First-principles data

Crystal, Space group, Case, Theory, E_sol(Sb_Si) [eV], Enthalpy of solution of Sb substituting for Si at the solubility limit [eV], Volume change per Sb atom substituting for Si [Å³], Binding energy between a vacancy and substitutional antimony on the silicon site [eV]
cubic NiSi2, No. 225, dilute Sb dopant, DFT (r2SCAN), 1.98, 1.98, 14.4, 0.68